First-principles data

LDA on r²SCAN geometries predicts that the intrinsic stacking fault on (111) in SiC (F-43m) (with 2×10²⁰ free electrons per cm³) (remark: not checked against measurements) has a fault energy of 9.1 mJ/m².